Simulation summary

| Formula | Symmetry | System | Theory | Electron affinity [eV] | measured |
|---|---|---|---|---|---|
| InAs | - | slab cut parallel to the (110) plane, about 9 Å thick, with N for the outermost As | DFT (PBE) | 4.65 | - |
| tetragonal SrTiO3(100) surface | - | 11.1 Å film | DFT (PBE) | 3.63 | SrTiO3 (Pm-3m): electron affinity 3.9 eV |
| rutile SnO2(100) surface | P4_2/mnm | 11.9 Å film | revPBE | 6.33 | SnO2 (rutile, P42/mnm): electron affinity 4.5 eV (approximate, from conduction band minimum versus vacuum) |
| HfZr2S6(11-20) surface | P-3m1 | 4.7 Å film | DFT-LDA | 4.99 | - |
| PbBr2 | P63mc | sheet, 1 layer | rev-vdW-DF2 | 4.41 | - |
| ordered YSc0.5In0.5N2(11-20) surface | R3m | 5.0 Å film | DFT-LDA | 2.91 | - |
| zinc-blende SiGe | F-43m | (110) surface, 7.8 Å film, hydrogen-capped | optB88-vdW | 3.33 | - |
| BiAsO4 | I41/a | (001) surface, 5.8 Å film | HSE06 hybrid DFT | 4.15 | - |
| ordered Ge0.5Si0.5C(11-20) surface | R3m | 6.3 Å film, hydrogen-capped | DFT (PBEsol) | 2.40 | - |
| InSb(110) surface | - | 11.5 Å film | HSE06 hybrid DFT | 3.71 | electron affinity 4.59 eV (single crystal, (110) face, photoelectric threshold minus gap) |
| wurtzite BN(11-20) surface | - | 6.4 Å film | DFT-LDA | 3.29 | BN (cubic, F-43m): electron affinity -0.3 eV |
| ZrS2 | - | 2D sheet | DFT (PBEsol) | 5.34 | - |